DFT results

[r2SCAN meta-GGA] CsO3Cl (space group R3m), (11-20) surface, 9.5 Å film: ⟨dNN⟩ = 1.826 Å, extent of the slab's atomic coordinates along the surface normal = 8.612 Å, separation of the closest pair of atoms = 1.483 Å
[r2SCAN meta-GGA] La₄SSe₅ (100) (space group Immm, orthorhombic), film thickness 8.6 Å: ⟨dNN⟩ = 2.846 Å, extent of the slab's atomic coordinates along the surface normal = 7.416 Å, separation of the closest pair of atoms = 2.689 Å
[r2SCAN meta-GGA] Al₄Ni₃Ti (100) (space group I4/mmm, tetragonal), film thickness 5.8 Å: ⟨dNN⟩ = 2.453 Å, extent of the slab's atomic coordinates along the surface normal = 4.037 Å, separation of the closest pair of atoms = 2.368 Å
[r2SCAN meta-GGA] Ga₂NiSc (010) (space group Cmcm, orthorhombic), film thickness 14.2 Å: ⟨dNN⟩ = 2.503 Å, extent of the slab's atomic coordinates along the surface normal = 12.46 Å, separation of the closest pair of atoms = 2.423 Å
[r2SCAN meta-GGA] alpha-MoB₂ (112̄0) (space group P6/mmm, hexagonal), film thickness 6.0 Å: ⟨dNN⟩ = 1.931 Å, extent of the slab's atomic coordinates along the surface normal = 4.638 Å, separation of the closest pair of atoms = 1.682 Å
[r2SCAN meta-GGA] SnCu₂Zr (101̄0) (space group P6₃/mmc, hexagonal), film thickness 3.7 Å: ⟨dNN⟩ = 2.576 Å, extent of the slab's atomic coordinates along the surface normal = 3.275 Å, separation of the closest pair of atoms = 2.487 Å
[r2SCAN meta-GGA] Hf₂ScCaN₄ (110) (space group Imma, orthorhombic), film thickness 11.4 Å: ⟨dNN⟩ = 2.197 Å, extent of the slab's atomic coordinates along the surface normal = 9.632 Å, separation of the closest pair of atoms = 2.063 Å
[r2SCAN meta-GGA] Ti₈C₂N (001) (space group C2/m, monoclinic), film thickness 9.0 Å: ⟨dNN⟩ = 2.066 Å, extent of the slab's atomic coordinates along the surface normal = 7.062 Å, separation of the closest pair of atoms = 2.025 Å
[GGA-PBEsol] Fe4Al3, (001) film, about 10 Å thick ({100} on the underlying cubic axes), with In for the outermost Al: ⟨dNN⟩ = 2.516 Å, thickness excluding van der Waals radii = 8.802 Å, nearest-neighbour distance from a substitution site to the rest of the slab = 2.722 Å
[r2SCAN+D3(BJ)] RhFeSe₂ (space group P4̄m2, tetragonal), 2D sheet, 2-layer slab: ⟨dNN⟩ = 2.359 Å, thickness excluding van der Waals radii = 8.158 Å, mean interlayer distance = 5.351 Å
[GGA-PBEsol] Fe₇Si (100) (space group I4/mmm, tetragonal), film thickness 3.9 Å: ⟨dNN⟩ = 2.366 Å, extent of the slab's atomic coordinates along the surface normal = 2.315 Å, separation of the closest pair of atoms = 2.349 Å
[GGA-PBEsol] BiAgBa (112̄0) (space group P6₃/mmc, hexagonal), film thickness 7.4 Å: ⟨dNN⟩ = 3.004 Å, extent of the slab's atomic coordinates along the surface normal = 5.297 Å, separation of the closest pair of atoms = 2.754 Å